1. amorphous SiO$_{2}$ surface bearing 4.1 OH groups per nm², reaction C4H7O2* + H2O → nPrCOOH + OH* at a full inhibitor layer of butanoic acid (bound by nPrCOOH + OH* → C4H7O2* + H2O; 3.4 per nm²), 10 Pa gas pressure, 1.45 nm² cell: transition-state theory on rev-vdW-DF2//r2SCAN+rVV10 (remark: r2SCAN+rVV10 missed its lab check on layers' densities and losses; a higher saddle may lie on the way; one patch of a glass that a learned potential made; the slab has a lower form) activation energy for reaction out of the adsorbed state from the Arrhenius equation at 250 °C 0.86 eV, log10 of the rate constant from the adsorbed state in s⁻¹ at 250 °C 3.7, log10(k_−1/s⁻¹) for the reverse step at 250 °C 2.0, log10 of the reactive sticking probability at 250 °C -9.0
2. TiN(111) capped by 1 ML O in the next-layer N positions, with one in three O bearing H, reaction Ru(PhEt)(Et-chd) → C16H21Ru* + H* (by C-H scission; Ru(PhEt)(Et-chd) = (1-ethyl-1,4-cyclohexadiene)(ethylbenzene)ruthenium), slab cell with a surface area of 0.93 nm²: rev-vdW-DF2//r2SCAN+rVV10 (remark: not checked against measurements) energy change of reaction from isolated reactants to adsorbed products 1.13 eV
3. amorphous HfO2 with 6.7 F per nm², reaction HfCl4 → HfCl3* + Cl* at a full inhibitor layer of aniline (bound by aniline → aniline*; 3.3 per nm²), 1.19 nm² cell, gas at 10 Pa: transition-state theory on HSE06-D3(BJ)//r2SCAN+rVV10 (remark: not checked against measurements; a surface atom is drawn up, over an unknown barrier; from a constrained structure, not a true saddle; one patch of a glass that a learned potential made; the product can fall back, so it assumes a further step that takes 1 s; the slab has a lower form; the true top may be higher; with estimated vibrations) log₁₀ of the net reaction rate per surface site (s⁻¹) at 150 °C, side reactions ignored -5.8, log₁₀ of the net reaction rate per surface site (s⁻¹) at 250 °C, side reactions ignored -7.4, log₁₀ of the net reaction rate per surface site (s⁻¹) at 350 °C, side reactions ignored -8.4
4. clean W(110), H2O adsorbed on a full inhibitor layer of butylamine (bound by BuNH2 → C4H10N* + ½ H2; 6.1 per nm²), slab cell with a surface area of 1.48 nm²: transition-state theory on optB88-vdW//r2SCAN+rVV10 (remark: r2SCAN+rVV10 missed its lab check on layers' densities and losses) k$_{B}$ T² d ln k$_{des}$/dT for molecular desorption at 250 °C 0.02 eV, log10(k$_{des}$/s⁻¹) for molecular desorption at 150 °C 12.4, log10(k$_{des}$/s⁻¹) for molecular desorption at 250 °C 12.5, log10(k$_{des}$/s⁻¹) for molecular desorption at 350 °C 12.5, log10(k$_{des}$/s⁻¹) for molecular desorption at 450 °C 12.5
5. amorphous MoO3 with 4.1 OH per nm² (a model of molybdenum's native oxide), reaction Ru(EtCp)(NC4H4) → C11H12NRu* + H* (by C-H scission; Ru(EtCp)(NC4H4) = (ethylcyclopentadienyl)(pyrrolyl)ruthenium), 1.46 nm² cell, gas at 10 Pa: transition-state theory on rev-vdW-DF2//r2SCAN+rVV10 (remark: this method missed its lab check on sticking probabilities; an upper limit; from a constrained structure, not a true saddle; its electronic state is in doubt; one patch of a glass that a learned potential made; with estimated vibrations) log₁₀ of the net reaction rate per surface site (s⁻¹) at 150 °C, side reactions ignored -20.3, log₁₀ of the net reaction rate per surface site (s⁻¹) at 250 °C, side reactions ignored -16.2, log₁₀ of the net reaction rate per surface site (s⁻¹) at 350 °C, side reactions ignored -13.9, log₁₀ of the net reaction rate per surface site (s⁻¹) at 450 °C, side reactions ignored -12.2
6. clean Cu(111), reaction HfCl4 → HfCl3* + Cl* at a full inhibitor layer of butanoic acid (bound by nPrCOOH → C4H7O2* + ½ H2; 6.1 per nm²), less one molecule per cell,, 10 Pa gas pressure, 1.48 nm² cell: transition-state theory on r2SCAN+rVV10 (remark: not checked against measurements; from a constrained structure, not a true saddle; the inhibitors move aside, over an unknown barrier; the top may be a constrained point on the way into the layer; with estimated vibrations) activation energy for reaction out of the adsorbed state from the Arrhenius equation at 250 °C 0.56 eV, log10(A / s⁻¹) for the reaction from the adsorbed state at 250 °C 12.1, log10 of the rate constant from the adsorbed state in s⁻¹ at 250 °C 6.7, log10(k_−1/s⁻¹) for the reverse step at 250 °C -9.1, log10 of the reactive sticking probability at 250 °C -7.5
7. clean Ru(0001), reaction Ru(EtCp)2 → C14H17Ru* + H* (by C-H scission; Ru(EtCp)2 = bis(ethylcyclopentadienyl)ruthenium) at a full inhibitor layer of (dimethylamino)dimethyl(octyl)silane (bound by SiMe2(nOct)(NMe2) → SiC12H28N* + ½ H2; 1.9 per nm²), less one molecule per cell,, 10 Pa gas pressure, 1.57 nm² cell: transition-state theory on rev-vdW-DF2//r2SCAN+rVV10 (remark: not checked against measurements; assumes that the H is carried off; the reference layer relaxed to a lower form; with estimated vibrations) log₁₀ of the net reaction rate per surface site (s⁻¹) at 150 °C, side reactions ignored 2.1, log₁₀ of the net reaction rate per surface site (s⁻¹) at 250 °C, side reactions ignored 1.4, log₁₀ of the net reaction rate per surface site (s⁻¹) at 350 °C, side reactions ignored 1.0
8. amorphous Si$_{3}$N$_{4}$ with surface densities of 4.3 NH$_{2}$ and 4.3 NH per nm², reaction NH2* + ethanedithiol → C2H5S2* + NH3 (ethanedithiol = 1,2-ethanedithiol), 10 Pa gas pressure, 1.16 nm² cell: transition-state theory on HSE06-D3(BJ)//r2SCAN+rVV10 (remark: not checked against measurements; its edge-sharing tetrahedra may be unusually reactive; one patch of a glass that a learned potential made; the slab has a lower form) E$_{A}$ (Arrhenius) for volatile product desorption at 250 °C 0.42 eV, log10 of the first-order rate constant for desorption of the gaseous product in s⁻¹ at 250 °C 10.7